| Crystal | Symmetry | Case | Method | Remark | Result |
|---|---|---|---|---|---|
| BaSrMo2O6 | P4/mmm | - | PBEsol | - | density of states within about 0.4 eV of the Fermi level 0.372 states/eV per atom |
| HfMoCN | P-3m1, #164 | 2 + 2 superlattice | optB88-vdW | - | density of states within about 0.4 eV of the Fermi level 0.577 states/eV per atom |
| CoIr | P-6m2, #187 | 1 + 1 superlattice | PBE | not the ground state | density of states within about 0.4 eV of the Fermi level 1.286 states/eV per atom; spin polarisation near the Fermi level 5.98 %; largest spin moment on one atom 1.560 μB |
| PdPtSi2 | P21/m, #11 | 1 + 1 superlattice | PBEsol | - | density of states within about 0.4 eV of the Fermi level 0.246 states/eV per atom |
| FeCoB2 | Pmma | 1 + 1 superlattice | PBE | - | density of states within about 0.4 eV of the Fermi level 0.659 states/eV per atom; spin polarisation near the Fermi level -24.45 %; largest spin moment on one atom 0.927 μB |
| ThAg2 | P6/mmm, #191 | - | AM05 | - | density of states within about 0.4 eV of the Fermi level 0.673 states/eV per atom |
| WMoCSi | P3m1, #156 | - | LDA | - | density of states within about 0.4 eV of the Fermi level 0.430 states/eV per atom |
| TiVGe2Si2 | P2, #3 | 2 + 2 superlattice | r2SCAN | - | density of states within about 0.4 eV of the Fermi level 0.378 states/eV per atom |
| alpha-zirconium | - | - | PBEsol | - | density of states within about 0.4 eV of the Fermi level 1.136 states/eV per atom |
| ordered PtNiGe0.5Si1.5 | Pm, #6 | - | PBE | - | density of states within about 0.4 eV of the Fermi level 0.263 states/eV per atom |
| ordered Hf0.5Ti0.5Si0.5Ge0.5 | Pm, #6 | - | revTPSS | - | density of states within about 0.4 eV of the Fermi level 0.356 states/eV per atom |
| Ni6FePt | Fm-3m | 1 + 1 superlattice | SCAN | - | density of states within about 0.4 eV of the Fermi level 0.758 states/eV per atom; spin polarisation near the Fermi level -57.92 %; largest spin moment on one atom 3.264 μB |
| Fe2Co2PdPtNi2 | Pmmm, #47 | 1 + 1 superlattice | PW91 | - | density of states within about 0.4 eV of the Fermi level 0.791 states/eV per atom; spin polarisation near the Fermi level -46.78 %; largest spin moment on one atom 2.884 μB |
| CoTa2 | Fm-3m, #225 | - | PBEsol | - | density of states within about 0.4 eV of the Fermi level 1.155 states/eV per atom; spin polarisation near the Fermi level 11.57 %; largest spin moment on one atom 0.534 μB |
| ordered Ta0.25Nb0.75N | Pmm2, #25 | - | PBE | - | density of states within about 0.4 eV of the Fermi level 0.201 states/eV per atom |
| TaNbCS | Imm2, #44 | - | LDA | - | density of states within about 0.4 eV of the Fermi level 0.211 states/eV per atom |
| ordered K0.5Na0.5Au | P4/mmm, #123 | - | LDA | doubtful | density of states within about 0.4 eV of the Fermi level 0.162 states/eV per atom |
| Mg3Sn3S4Se2 | P2/m | 1 + 1 superlattice | LDA | - | density of states within about 0.4 eV of the Fermi level 0.079 states/eV per atom |
| Cd2MnNiS4 | P3m1, #156 | 1 + 1 superlattice | r2SCAN | - | density of states within about 0.4 eV of the Fermi level 0.230 states/eV per atom; spin polarisation near the Fermi level -28.32 %; largest spin moment on one atom 4.258 μB |
| ordered Sn0.5Ge0.5Se2 | P-3m1, #164 | 2 + 2 superlattice | LDA | - | density of states within about 0.4 eV of the Fermi level 0.269 states/eV per atom |
| ordered Mo3Si0.5Ge0.5 | Pm-3, #200 | 1 + 1 superlattice | PBEsol | - | density of states within about 0.4 eV of the Fermi level 0.453 states/eV per atom |
| tantalum diantimonide (TaSb2) | C2/m, #12 | - | LDA | - | density of states within about 0.4 eV of the Fermi level 0.206 states/eV per atom |
| Co2NiPdGeSi3 | Pm, #6 | 2 + 2 superlattice | LDA | - | density of states within about 0.4 eV of the Fermi level 0.331 states/eV per atom |